Computed values

Compound, Symmetry, Theory, Conduction-band effective mass [m0]
orthorhombic BaSrZn2O4, Pmn2_1, r2SCAN+D4, 0.34
monoclinic SrSn2Br5Cl, Cm, AM05, 0.85
orthorhombic KInP2S6, Imm2, DFT (r2SCAN), 0.75
monoclinic KNaTl2Br4, P2/m, DFT (r2SCAN), 0.65